Q: What does r²SCAN+U give for Na₂PuCl₅ in Cmcm?
A: The energy separation between the spin-up and spin-down valence band maxima is 1.56 eV and the energy separation between the spin-up and spin-down conduction band minima is 1.65 eV.